Simulation summary

At the r²SCAN level, (Sc, V) co-doped monoclinic HfO2 (P21/c) with 3.12% Sc and 3.12% V on the cation sites (stress-free, one quasi-random Hf30ScVO64 cell) shows a direction-averaged clamped-strain static permittivity of 19.2, a lowest principal static dielectric constant at constant strain of 15.2, a second-largest principal static permittivity at constant strain of 20.2 and a highest principal static k value at fixed strain of 22.3. According to rev-vdW-DF2, a ferromagnetic Ni(100) slab with one As-for-Ni substitution 3.4 Å below the surface has a height of the arsenic atom over the uppermost atoms of the pristine surface of -3.44 Å, an off-center displacement of As of 0.01 Å, a shortest d(As–Ni) of 2.48 Å, a net Bader charge of As of -0.03 e, a change in slab magnetic moment Δμ of -2.5 Bohr magnetons and a maximum host-atom displacement of 0.05 Å. At the HSE06 on r2SCAN geometries level, an O atom (bonded to 3 In and 1 Ga; 3.08 Å from the defect) at interstitial H (charge -1; as a hydroxyl; nearest metals Zn at 2.3 Å, In at 2.5 Å, Zn at 2.5 Å, In at 2.7 Å and In at 3.0 Å) in amorphous InGaZnO_x (In/Ga/Zn molar ratio 3/1/1) (remark: such values missed their lab check; a learned potential made the glass; metals trap two of the electrons, and in HSE06 such forms are almost never as stable as charge +1) shows an electric quadrupole coupling constant C_Q of the O-17 nucleus of -1.63 MHz. At the BEEF-vdW on rescaled rev-vdW-DF2 geometries level, inward diffusion of H at the Ru(0001) surface (the most weakly bound atom of an adsorbed layer of 10.5 H atoms/nm² (6 per cell), with the others left on the surface, from its most stable site up to 2.15 Å deep to that 2.15 to 4.3 Å deep) (remark: not checked against measurements; not the effective barrier, as the route passes a lower minimum that would trap the atom) shows a transition-state energy relative to the initial state, excluding zero-point energy of 0.66 eV. At the LAK on r2SCAN geometries level, P-4m2 GaAlAs2 with 6.8×10²⁰ S atoms/cm³ occupying 3.12% of the As positions (ordered alloy, periodic array of neutral dopants, at the undoped r2SCAN lattice, no spin-orbit coupling) (remark: not checked against measurements) shows a folding-corrected band slope dE/dk at the Fermi surface relative to the undoped band's of 0.98, an unfolded-band spectral weight at k_F of 89 %, a relative S weight in the band's Fermi-surface states of 3.7 % and a replaced-atom character of the undoped band at the Fermi surface of 1.1 %. According to RPBE//r2SCAN+rVV10, the ligand transfer F* + AlH(CH3)2 → H* + AlF(CH3)2, which hands H to a top Zr atom (originally bonded to 6 F) on beta-ZrF4 (-111) (1.80 nm² cell) (remark: r2SCAN+rVV10 missed its lab check on barriers; a higher saddle may lie on the way; a lower path may exist) has an intrinsic barrier from the adsorbed state of 0.36 eV, a ΔE_TS (relative to the separated reactants) of -0.02 eV, a reverse activation energy from the adsorbed products of 0.11 eV and a largest cumulative energy rise from any state to a later one on the reaction and desorption pathway of 0.95 eV. At the r2SCAN+rVV10 level, the reaction H(g) → H(surface) on H-passivated Ge(111) slab, one H per top Ge atom, with 9.6 H per square nanometre adsorbed on it (1.25 nm² cell) (remark: this method missed its lab check on metals; a rebuilt layer, which a real surface needn't reach) shows a coverage-averaged reaction energy, 0 → this coverage of -2.13 eV. According to HSE, the Zr(Hf)–F(O) center in monoclinic HfO2 in P21/c (charge 0, spin 1/2, on the O site with 3 Hf at a mean 2.08 Å, about C1 symmetry, nucleus: Hf with 7 O at 2.03 to 2.25 Å, 3.37 Å from the atom with the most spin) has a Voronoi spin population of the atom of 0.023 electrons and a d-orbital spin population in the atom's PAW sphere of 0.019 electrons. According to r²SCAN, an O atom (neighbours Ga at 1.86 Å (which has 4 O), Ga at 1.92 Å (5 O), In at 2.03 Å (5 O); 2.39 Å from the defect) at interstitial H (charge -1; as H on metal; nearest metals Ga at 1.6 Å, Ga at 2.1 Å, In at 2.9 Å, Ga at 3.0 Å and Ga at 3.0 Å) in amorphous oxide of In and Ga in the atomic ratio 1:5 (remark: such values missed their lab check; a learned potential made the glass; usually not the lowest form at this charge) has an electric quadrupole coupling constant C_Q of the O-17 nucleus of 6.78 MHz and an EFG tensor asymmetry of 0.34. According to HSE, the Vac(Zn)–S(O) center in B4 ZnO (in its lowest form at each charge) (remark: not checked against measurements) has a P_min (q = +1, E_F at VBM), lowest principal value of the elastic dipole tensor P_ij (P > 0 for expansion) of 5.4 eV, a middle principal elastic dipole moment at charge +1, Fermi level at VBM (sign convention: positive expands the crystal) of 8.1 eV and a largest principal value of the elastic dipole tensor in charge state +1 with the Fermi level at the VBM (positive for lattice expansion) of 12.4 eV. At the LAK on r2SCAN geometries level, an O atom (bonded to 2 Ga and 1 Zn; 2.67 Å from the defect) at an O vacancy (charge +2; the missing O was bonded to 2 Ga and 1 Zn; nearest metals Ga at 2.5 Å, Zn at 2.7 Å, Ga at 2.7 Å, Ga at 2.9 Å and Ga at 3.1 Å) in amorphous InGaZnO_x (In/Ga/Zn molar ratio 1/2/1) (remark: such values missed their lab check; a learned potential made the glass) shows an electric quadrupole coupling constant C_Q of the O-17 nucleus of 5.43 MHz. At the r2SCAN+rVV10 level, the etch step *RuCl + *Cl → RuCl2(g) (the Ru is an adatom, and takes Cl from the terrace) on Cl-covered RuAl(110) (1.0 Cl/nm² on the terrace) (1.00 nm² cell) (remark: r2SCAN+rVV10's magnetism here may be an artefact) shows a net Bader charge on the reacting Cl atom at the saddle point of -0.66 e. At the r2SCAN+rVV10//rev-vdW-DF2 level, C2H5* → CH3* + CH2* on HfSi(210) (Si-term., b < c < a) (remark: not checked against measurements) shows an energy of reaction with all species adsorbed separately of -0.15 eV. At the harmonic transition-state theory on rev-vdW-DF2 level, the elementary step cyclo[CH(SiCl2)CHCHCHCH]* → cyclo[CH(SiCl)CHCHCHCH]* + Cl* on ScSi(010) (Sc/Si termination, lattice parameters c < a < b) (remark: this method missed its lab check on barriers; the saddle is mainly another motion than the bond's breaking; further bonds break past the saddle) shows a log10 of the backward rate constant in site⁻¹ s⁻¹ at 300 °C and unit coverages of 5.6. At the HSE level, the Sn(Ga)–Mn(Ga) center in wurtzite GaN in P63mc (net spin 4 μB at charge +1 and 5 μB at charge 0) (remark: such energies were too low in their lab check) shows a classical (Franck-Condon) emission energy for radiative electron capture at charge +1 of 1.26 eV, a vertical photoionization energy for electron emission from charge state 0 of 2.64 eV, a photon energy of vertical emission on hole capture at charge 0, if radiative of 0.57 eV and an optical ionization energy (vertical) for hole detrapping from charge +1 of 1.95 eV. At the GGA-PBEsol level, cubic zinc-blende ZnO with 4.17% of the cations substituted by Na and 4.17% by In (stress-free, one quasi-random Zn44Na2In2O48 cell) (remark: not checked against measurements) shows a total energy difference with respect to the wurtzite phase of 25.5 meV per formula unit. At the r2SCAN+rVV10 level, the reaction GaCl(g) + H* → GaHCl* (insertion in a surface bond) at a surface N atom on H-covered InN(000-1) surface (H on three top atoms in four, 1.30 nm² cell) shows a length of the newly formed Ga-N bond in the product of 2.04 Å and a length of the newly formed Ga-H bond in the product of 1.56 Å. According to HSE06 on r2SCAN geometries, an O atom (bonded to 2 In and 2 Zn; 3.96 Å from the defect) at two interstitial H from a split H2 (charge 0; as one H on metal and a hydroxyl; the metals nearest to either H are Zn at 1.7 Å, Zn at 1.8 Å, In at 2.7 Å, Zn at 2.7 Å and Zn at 2.7 Å) in amorphous In-Ga-Zn oxide (In:Ga:Zn = 5:1:6) (remark: such values missed their lab check; a learned potential made the glass) has an electric quadrupole coupling constant C_Q of the O-17 nucleus of 3.42 MHz. At the HSE06 + one-dimensional multiphonon theory level, the Vac(Ga)–Hf(In) center in InGaZnO4 in P2/m (with its cations ordered, on the In site with 6 O neighbours at a mean 2.19 Å, net spin 1 μB at charge +1 and 2 μB at charge 0, in a metastable form at charge +1) (remark: may be a broken-symmetry spin state; one charge is never the lowest (negative U); from an extrapolated curve; such values missed their lab check badly, and real capture can be far faster) shows a direct multiphonon hole capture cross-section at 300 K, charge state 0 of 2.8e-15 cm², a direct multiphonon hole capture cross-section at 150 K, charge state 0 of 2.2e-15 cm², a direct multiphonon hole capture cross-section at 450 K, charge state 0 of 3.1e-15 cm², a direct multiphonon hole capture coefficient at 300 K for the defect in charge state 0 of 2.3e-08 cm³/s and an E_a(σ_p) near 300 K, q = 0 before capture of 0.01 eV. According to r²SCAN, the Ca(Ti) defect in Ti in P63/mmc has a μ(Ca) of 0 Bohr magnetons, a trace of the relaxation volume tensor of 11.3 Å^3 and a shortest Ca-Ti interatomic distance of 2.99 Å. At the harmonic transition-state theory on rev-vdW-DF2 level, the reaction SiH3CH3* → CH3* + SiH3* on Si-terminated MnP-type RhSi(011) (axes b < a < c) precovered with 4.4 CH2CHCH2 per nm² (1.58 nm² cell) (remark: this method missed its lab check on clean surfaces' barriers; the layer rearranges into a higher form than its reference, and a lower one may exist; the barrier may be too high, as the path starts above the reactants' lowest state) shows a log10 of the backward rate constant in site⁻¹ s⁻¹ at 300 °C and unit coverages of -24.0. At the GGA-PBEsol level, V randomly substituted for Al in NiAl in Pm-3m (11.8 per 100 lattice sites, or 24% of the Al sites, begun with parallel moments) shows a Fermi-level DOS per atom of 0.66 states/(eV atom). At the r2SCAN+rVV10 level, the band of the bend of OH bonded to three Ti (the lower in wavenumber of 2 such; 5 modes per cell) on TiN(111) with the next N layer sites fully taken by O and one third of the O capped with H (0.9 nm² cell) (remark: not checked against measurements; an idealized termination) shows an infrared intensity I_⊥ (per cell, field perpendicular to the surface plane) of 0.0 km/mol. At the r2SCAN ΔSCF level, a Hf atom (bonded to 6 O at 1.97 to 2.37 Å and 1 N at 2.19 Å; 2.2 Å from the defect's centre; 2.7 Å into the amorphous HfO2 from the electrode's outer plane) at an O vacancy (2.0 Å into the amorphous HfO2 from the electrode's outer plane) in a stack of metal-insulator-metal stack (amorphous HfO2, TaN(001) electrodes, O excess of 4.8 atoms/nm²) (remark: atoms' shifts narrowly missed their lab check; one small model of the interface; the stack has a lower, rebuilt form; includes a wider rearrangement of the stack; atoms move off their sites; without the defect, a final state screened by an electron from the metal, up to 1 eV under the poorly screened one; a final state screened by an electron from the metal, up to 1 eV under the poorly screened one; the frozen core made Hf's shifts 21% too large in test molecules) shows a defect-induced shift in the Hf 4f binding energy of the same atom of -0.40 eV. At the r2SCAN + T-matrix and Boltzmann transport level, the B(i) defect in c-Si (charge -1, no free-carrier scattering, 1e20 defects/cm³) (remark: this method missed its lab check on dopants that give free carriers; rough, as its electronic state depends on the k-points) shows a mean defect scattering rate of 1 THz phonons of 0.33 ns⁻¹, a mean defect scattering rate of 1.5 THz phonons of 2.1 ns⁻¹, a mean defect scattering rate of 2 THz phonons of 9.8 ns⁻¹, a mean defect scattering rate of 3 THz phonons of 140 ns⁻¹, a mean defect scattering rate of 4 THz phonons of 140 ns⁻¹ and a mean defect scattering rate of 6 THz phonons of 120 ns⁻¹. At the HSE level, a Si vacancy with added 4 H near the interface of SiO2 on the polar faces of 4H-SiC (0.7 Å into the 4H-SiC from interface 1, the Si face, (0001), of 4H-SiC against SiO2) (remark: one site in one model; the defect moves or rebonds away from this site; includes a wider rearrangement of the stack; a broken-symmetry spin state; its depth differs with its charge; not checked against measurements) shows a binding energy of 4 H relative to free atoms (positive = bound), in charge state +2 before and after of 9.65 eV. According to r2SCAN+rVV10, the reaction P-O + HCl → P-Cl + H-O of one molecule with one P-O bond in borophosphosilicate glass with three B and two P to 14 Si (modelled as Si28B6P4O75) (at one 1.56 Å bond picked as typical, with the attacked P bonded to 4 O, and the leaving O to 1 P and 1 Si at an angle of 147° to the bond) (remark: the glass is a bond-switching model; rough, as the saddle's unstable mode wasn't resolved) has a ZPE(TS) − ZPE(free gas) − ZPE(empty glass) of 0.09 eV. At the BEEF-vdW on rev-vdW-DF2 geometries level, an ordered monolayer of the alcohol C18H38O (R-OH → RO* + ½ H2, R = octadecyl) on clean iridium (111) surface (3.93 molecules per nm², 1 per cell) (remark: not checked against measurements) shows a φ (uncoated substrate) of 5.71 eV. At the ωB97X-D3(BJ) level, gaseous Cr(CO)5(CNMe) (name: pentacarbonyl(methyl isocyanide)chromium) shows a vibrational zero-point energy of 2.489 eV. According to r2SCAN+rVV10 on r2SCAN geometries, an excess Co atom in non-crystalline Zn2SiO4 (charge -1, Fermi level at mid-gap, mean over cells' lowest sites) (remark: not checked against measurements; a learned potential made the glass) has an insertion energy relative to bulk Co of 2.86 eV and a solution energy relative to a free Co atom of -2.04 eV. At the rev-vdW-DF2 level, the band of the antisymmetric deformation of CH3 bonded to N (mixed with the umbrella of CH3 bonded to N; 12 modes per cell) at the reacting site after the step O-H* + Hf(NMe2)4 → O-Hf(NMe2)3* + HNMe2 on β-Si3N4(0001) with 6.0 OH and 6.0 NH per nm² (1.5 nm² cell) (remark: such values missed their lab check in r2SCAN+rVV10; the product may have lower forms) shows an intensity-weighted centroid of the harmonic frequencies of 1435 1/cm. At the rev-vdW-DF2 level, the band of the Ru-C stretch of CH2 bonded to C and Ru (mixed with the skeletal bend at C bonded to O and Ru; skeletal bend at Ru bonded to three Al and six C; the higher in wavenumber of 2 such; one mode per cell) at the reacting site after the step Ru(dmbd)(CO)3 → Ru(dmbd)(CO)2* + CO* (dmbd = 2,3-dimethylbutadiene) on pristine Al(111) (1.1 nm² cell) (remark: the product may have lower forms) shows a ⟨d⟩ of the stretching bonds of 2.210 Å.